Simulation summary

Calculations on the [Cu(C4H5O6)(H2O)5]⁺ cation in water (octahedral, doublet, ligand bound by 1 carboxyl O, protonated at alcohol O ×2 and carboxyl O; ligand, in any protonation state: L-tartrate) with ωB97M-V/SMD//B3LYP-D4 with no outer waters yield a HOMO energy of -10.266 eV, an orbital energy of the possibly diffuse LUMO of -0.842 eV, a Gibbs energy of solvation in a continuum solvent of -372.7 kJ/mol and a molecular dipole moment referenced to the center of mass of 16.60 D.
Calculations on CH2NH2* → CHNH2* + H* on Hf/N-terminated HfN(100) with harmonic transition-state theory on rev-vdW-DF2 (remark: this method missed its lab check on barriers; the program warned about an electronic state) yield a log10 of the forward rate constant in s⁻¹ at 200 °C of -1.3, a log10 of the forward rate constant in s⁻¹ at 300 °C of 1.3, a log10 of the forward rate constant in s⁻¹ at 400 °C of 3.2 and a log₁₀(k_−1/s⁻¹), reverse step, per site with θ = 1 for each reacting adsorbate, T = 300 °C of 9.5.
With r2SCAN, we obtain for an In atom (neighbours O at 2.10, 2.18, 2.20, 2.24 and 2.27 Å; H at 1.87 Å; nearest metal In at 2.98 Å; 1.87 Å from the defect) at an O vacancy holding two H (charge 0; as two H on metals; the missing O was bonded to 3 In; nearest metals In at 1.9 Å, In at 2.2 Å, In at 2.3 Å, Zn at 2.9 Å and Zn at 3.2 Å) in amorphous phase of In-Ga-Zn-O with 4:2:3 cation stoichiometry (remark: such values missed their lab check, which had only other elements; a learned potential made the glass) a nuclear quadrupole interaction constant C_Q(¹¹⁵In) of 175 MHz and a quadrupolar asymmetry parameter η_Q of 0.51.
Calculations on glide on (10-10) with slip vector 1/3[-12-10] in Re (rhenium) (P6_3/mmc, hexagonal) (2% in-plane biaxial compression) with r2SCAN (remark: not checked against measurements) yield an unstable stacking fault energy γ_usf with relaxation only normal to the slip plane of 717 mJ/m², a normalized displacement at the GSFE curve maximum, with atoms relaxed only normal to the fault plane of 0.32 and a τ_max (relaxed only along the normal) of 14.61 GPa.
With PBEsol, we obtain for hR6-calcium disilicide (r2SCAN-relaxed structure) an a-axis ρ₀λ figure of merit in the constant-mean-free-path approximation of 32.9 ×10⁻¹⁶ Ω m², a ρλ along the c axis at constant λ of 64.9 ×10⁻¹⁶ Ω m² and a resistivity-mean free path product ρλ in the constant-λ approximation (from the orientationally averaged conductivity) of 39.4 ×10⁻¹⁶ Ω m².
With r2SCAN molecular dynamics, we obtain for one impact of a neutral 5 eV Cl atom on rearranged form of amorphous SiO2 with F (incident along the normal, aimed at a point 0.1 Å from the highest Si atom, on a line that passes 0.89 Å from F 0.8 Å above the top and 0.10 Å from Si 0.4 Å below the top, slab at 0 K, depths below the host's highest atom, negative above it) (remark: one trajectory, not a mean; a learned potential made the glass) a ΔPE at 112.4 fs of 3.19 eV, a ΔPE at 154.3 fs of 2.49 eV, a ΔPE at 190.3 fs of 1.77 eV, a ΔPE at 217.3 fs of 2.04 eV and a ΔPE at 259.3 fs of 1.88 eV.
Calculations on the reaction SiMe3(OMe) → SiMe3* + OMe* (with further changes of bonds; SiMe3(OMe) = methoxytrimethylsilane) on amorphous HfO2 with 6.7 OH/nm² (simulation cell cross-section 1.19 nm²) with HSE06-D3(BJ)//r2SCAN+rVV10 (remark: not checked against measurements; one patch of a glass that a learned potential made; other bonds change too) yield a reaction energy from the separated reactants to the adsorbed products of -1.53 eV.
Calculations on the gas-phase reaction Sc(MeCp)3 + NH3 → Sc(MeCp)2(NH2) + MeCpH with transition-state theory on PBE0-D3(BJ) (remark: not checked against measurements; the saddle lies below the separated products; the barrier from the reactants' complex may be much higher) yield a log10 of the pseudo-first-order rate coefficient (s⁻¹) at 200 °C under 100 Pa of the co-reactant of 0.8, a log10 of the pseudo-first-order rate coefficient (s⁻¹) at 300 °C under 100 Pa of the co-reactant of 1.1 and a log10 of the pseudo-first-order rate coefficient (s⁻¹) at 400 °C under 100 Pa of the co-reactant of 1.4.
With HSE06 on r2SCAN geometries, we obtain for an O atom (bonded to 1 In and 2 Ga at 1.86 to 2.20 Å) in amorphous InGaZnO4 (cooled at 3 K/ps) (defect-free, quenched sample 7) (remark: such values missed their lab check; a learned potential made the glass) a ¹⁷O C_Q of 5.96 MHz.
With PBE0-D3(BJ)//ωB97X-D3(BJ), we obtain for the gas-phase dissociative ionization e⁻ + Ti(MeCp)F3 → TiF3⁺ + MeCp + 2 e⁻ (remark: not checked against measurements) a thermochemical threshold E_th(0 K) of 12.42 eV.
Calculations on the ligand transfer F* + Hacac → acac* + HF, which hands acac to a top La atom (originally bonded to 9 F) on LaF3(0001) slab (1.33 nm^2 surface supercell) with transition-state theory on rev-vdW-DF2//r2SCAN+rVV10 (remark: r2SCAN+rVV10 missed its lab check on barriers; a higher saddle may lie on the way; a lower path may exist; other bonds change too; the products lie above the transition state) yield a log10 of the rate of passing over the activation barrier in s⁻¹ per available site, gas reactant at 1 Torr, 150 °C of 1.4, a log10 of the rate of passing over the activation barrier in s⁻¹ per available site, gas reactant at 1 Torr, 250 °C of 1.2, a log10 of the rate of passing over the activation barrier in s⁻¹ per available site, gas reactant at 1 Torr, 350 °C of 1.1, a base-10 logarithm of the forward rate constant in s⁻¹ at 150 °C, with the adsorbed state as the initial state of 3.3, a base-10 logarithm of the forward rate constant in s⁻¹ at 250 °C, with the adsorbed state as the initial state of 5.3 and a base-10 logarithm of the forward rate constant in s⁻¹ at 350 °C, with the adsorbed state as the initial state of 6.6.
Calculations on free-standing Al2O3(010) (θ parent phase, C2/m, thickness of 7 cation layers) (bare slab, Miller indices for a 11.8 × 2.9 × 5.6 Å cell) with r2SCAN+rVV10 (remark: this method missed its lab check; it may have no barrier to the lower form; only metastable) yield a percent change in the distance between cation planes 1 and 2 with respect to the bulk (counting inward from each surface and averaging the two) of 6.5 %, a percent change in the distance between cation planes 2 and 3 with respect to the bulk (counting inward from each surface and averaging the two) of -1.0 % and a percent change in the distance between cation planes 3 and 4 with respect to the bulk (counting inward from each surface and averaging the two) of 0.7 %.
With ωB97M-V//ωB97X-D3(BJ), we obtain for gaseous RuBr2 (name: ruthenium dibromide) a ground-state 2S + 1 value of 5.
Calculations on the gas-phase electron-impact dissociative ionization e + SnHI → SnH⁺ + I + 2e with PBE0-D3(BJ)//ωB97X-D3(BJ) (remark: not checked against measurements) yield a thermochemical threshold E_th(0 K) of 10.10 eV.
With r2SCAN, we obtain for substitutional Cd solute on the In site at a coherent (111) twin boundary in InAs (indium monoarsenide) (F-43m, cubic) (rotation-type twin, total supercell charge -1) (remark: not checked against measurements) a dopant segregation energy at the site closest to the fault plane, taken from the side of the polar fault with the lower dopant energy, negative values meaning segregation is favored of 0.001 eV and a minimum segregation energy over sites near the planar fault, for the side of the polar fault on which the defect has the lower energy, negative if bound to the fault of -0.001 eV.
With ωB97M-V//r2SCAN+rVV10, we obtain for ZnEt2 adsorbed on a free monolayer of MoS2, with one top S in 16 missing (0.72 intact molecules per nm²) (remark: not checked against measurements) an adsorption energy (negative if bound) of -0.68 eV.
Calculations on an In atom (with a share of the trapped electrons; neighbours O at 2.17, 2.19, 2.22 and 2.28 Å; nearest metal In at 2.80 Å; 1.95 Å from the defect) at an O vacancy (charge 0; the missing O was bonded to 3 In; nearest metals In at 1.7 Å, In at 2.0 Å, In at 2.6 Å, Zn at 3.3 Å and In at 3.6 Å) in amorphous phase of In-Ga-Zn-O with 3:1:1 cation stoichiometry with LAK ΔSCF on r2SCAN geometries (remark: not checked against measurements; a learned potential made the glass) yield a XPS chemical shift ΔE_b of the In 3d level relative to its mean in the defect-free film of -0.34 eV.
Calculations on aqueous Si-N bond scission in Si(NH2)3-NH2 (a cluster representing silicon nitride) by HF in the presence of H3O⁺ (associative reaction path, 1 M etchant as a preformed complex, 3 added explicit waters) with ωB97M-V/SMD//B3LYP-D4 (remark: this method missed its lab check) yield a ΔG(INT3, adduct) vs. separated reactants at 25 °C of -118.1 kJ/mol, a ΔG of adduct intermediate IM4 with respect to the separate reactants at 25 °C of -111.5 kJ/mol, a Gibbs free energy of TS4 (Si–F bond formation) relative to the separated reactants at 25 °C of -89.2 kJ/mol, a relative Gibbs energy of intermediate 5 (adduct, 25 °C, separated reactants = 0) of -161.0 kJ/mol, a relative Gibbs energy of adduct IM6 at 25 °C (separated reactants = 0) of -162.7 kJ/mol and a Gibbs energy change from the separated reactants to the fifth transition state (Si–N bond rupture) at 25 °C of -135.8 kJ/mol.
With HSE06 on r2SCAN geometries, we obtain for an In atom (neighbours O at 2.09, 2.10, 2.13, 2.26 and 2.27 Å; nearest metal In at 3.23 Å; 2.27 Å from the defect) at an O vacancy (charge +1; the missing O was bonded to 3 In; nearest metals In at 2.0 Å, In at 2.2 Å, In at 2.3 Å, In at 3.1 Å and In at 3.6 Å) in amorphous phase of In-Ga-Zn-O with 10:1:1 cation stoichiometry (remark: a learned potential made the glass; it may ionize in a larger cell; this form is never the stable one in HSE06) a s-like net spin within the atom's PAW radius of 0.012 electrons, a p-orbital spin population in the atom's PAW sphere of 0.010 electrons and a local d spin magnetization in the PAW sphere of 0.004 electrons.
With RPBE//rev-vdW-DF2, we obtain for the reaction Pt(MeCp)(CH3)* → Pt(MeCp)* + CH3* on Pt(111) (remark: this method puts whole depositions too far uphill) an energy change of the surface reaction, each species adsorbed on its own of -0.78 eV.
With PBE0-D4//rev-vdW-DF2, we obtain for the sublimation Ga2(mmp)2Cl4(s) → Ga2(mmp)2Cl4(g) (molecular crystal, space group P21/c, 2 formula units per primitive cell) (remark: the same calculation in rev-vdW-DF2 missed its lab check on differences between like compounds) a vibrationless sublimation energy Δ_subE at 0 K of 134.4 kJ/mol, a heat of sublimation at 298 K of 129.3 kJ/mol and a D4 dispersion contribution to the static sublimation energy of 127.6 kJ/mol.
Calculations on *CCO → *C2 + *O over Ni(111) with harmonic transition-state theory on r2SCAN+rVV10//rev-vdW-DF2 (remark: the same calculation in rev-vdW-DF2 missed its lab check on barriers) yield a log10 of the forward rate constant in s⁻¹ at 200 °C of -10.6, a log10 of the forward rate constant in s⁻¹ at 300 °C of -6.7, a log10 of the forward rate constant in s⁻¹ at 400 °C of -3.9 and a log₁₀(k_−1/s⁻¹), reverse step, per site with θ = 1 for each reacting adsorbate, T = 300 °C of -3.5.
Calculations on single Cu adatom on a free-standing h-BN monolayer containing a divacancy with r2SCAN+rVV10 (remark: this method missed its lab check) yield an E_b at the lowest-energy site, relative to the free atom (positive = bound) of 6.80 eV, an energy change on moving one Cu atom from the bulk to its most stable site of -2.66 eV and an energy change from an adatom on the pristine sheet to the most stable site of -6.22 eV.
With harmonic transition-state theory on optB88-vdW//rev-vdW-DF2, we obtain for the reaction Ru(cymene)(chd)* + O* → Ru(cyclo[CH2CHCHCHCHCH])(cymene)* + OH* on Ru(10-15) (chd: 1,3-cyclohexadiene, cymene: p-cymene) (remark: the same calculation in rev-vdW-DF2 missed its lab check on barriers; the barrier may be far too high, as the path may not begin at the reactant's lowest pose) a common logarithm of the rate constant of the forward reaction in s⁻¹ per site, at 200 °C and unit coverages of -0.8, a common logarithm of the rate constant of the forward reaction in s⁻¹ per site, at 300 °C and unit coverages of 1.6, a common logarithm of the rate constant of the forward reaction in s⁻¹ per site, at 400 °C and unit coverages of 3.3 and a log₁₀(k_−1/s⁻¹), reverse step, per site with θ = 1 for each reacting adsorbate, T = 300 °C of -0.2.
With r2SCAN, we obtain for the Σ19 (116)[1-10] symmetric tilt grain boundary in bcc W (remark: this method missed its lab check) a grain-boundary energy γ_GB of 2.741 J m⁻² and an interface excess volume per area of 0.34 angstrom.
With r2SCAN, we obtain for slip by 1/2[1-10] on (111) in Si (Fd-3m) (in the shuffle set, with 10×10²⁰ free electrons per cm³) (remark: not checked against measurements) an unstable stacking-fault energy, also relaxed sideways of 1502 mJ/m² and a fractional slip displacement at the energy maximum, with lateral as well as normal relaxation of 0.5.
Calculations on the band of the scissor of NH2 bonded to Si (3 modes per cell) at the reacting site after the step N-H* + Hf(MeCp)2Me(OMe) → N-Hf(MeCp)2(OMe)* + CH4 on (0001) surface of β-Si3N4 bearing 6.0 NH2 and 6.0 NH per square nanometer (supercell cross-section 1.5 nm²) with rev-vdW-DF2 (remark: not checked against measurements; the product may have lower forms) yield an absolute IR intensity A per cell (E-field perpendicular to the surface) of 61 km/mol.
Calculations on vanadium substituting for In in cubic diindium trioxide (at the In site with 6 O neighbors (average distance 2.19 Å), spin moment 0 μB in the +2 charge state and 1 μB in the +1 charge state) with DD-r2SCAN + one-dimensional multiphonon theory with HSE06 coupling (remark: the host also self-traps holes; the repulsion is overstated; such values missed their lab check badly, and real capture can be far faster) yield a direct nonradiative multiphonon hole capture cross section at T = 300 K, initial charge state +1 of 2.2e-23 cm².
With RPBE on r2SCAN geometries, we obtain for Al on Ti's site in Ti2CN (I41/amd) (an ordered alloy) (remark: not checked against measurements) an E_sol(Al), μ_Al = E_bulk(Al), μ_Ti = E_bulk(Ti) of 2.16 eV.
Calculations on gaseous SbH2 (name: antimony dihydride) with ωB97X-D3(BJ) yield a zero-point vibrational energy (ZPVE) of 0.303 eV.
With harmonic transition-state theory on RPBE//rev-vdW-DF2, we obtain for the reaction Mo(CH2CHCH2)Cp(CO)2* → Mo(CH2CHCH)Cp(CO)2* + H* on Mo(110) precovered with 11.4 H per nm² (1.75 nm² cell) (remark: may be too fast, as any rise to the separated fragments isn't counted) a log10 of the reactive uptake coefficient at 300 °C, excluding site blocking by the layer of -6.8.
Calculations on wurtzite GaN with Zn on 25% of the cation sites and Zr on 25% of the cation sites (stress-free, one quasi-random Ga24Zn12Zr12N48 cell, lowest unconstrained path found for polarization reversal in 48 formula units) with LDA (remark: not checked against measurements) yield an activation barrier for ferroelectric switching of 70.4 meV per formula unit.